Cs2H17 (P3, trigonal), start: HSE06 | G0W0 from HSE06 | lowest direct HSE06+G0W0 bandgap 5.81 eV | difference between the lowest direct and fundamental band gaps (E_dir − E_g) from G₀W₀ on top of HSE06 0.09 eV
K3SeS2 (P-62m), start: HSE06 | G0W0 from HSE06 | lowest direct HSE06+G0W0 bandgap 4.08 eV | difference between the lowest direct and fundamental band gaps (E_dir − E_g) from G₀W₀ on top of HSE06 0.49 eV